First-principles data

compound, system, method, remark, O–O bond distance [Å], highest harmonic wavenumber of the defect with the host atoms frozen [1/cm], average net Bader charge on that O [e]
interstitially incorporated O2 molecule in amorphous indium-gallium oxide (In:Ga molar ratio of 1:5), "charge -1, as a superoxide ion, with O bonded to Ga at 2.14 Å, Ga at 2.27 Å, and O bonded to Ga at 2.13 Å", DFT-r2SCAN, a learned potential made the glass, 1.318, 1186, -0.40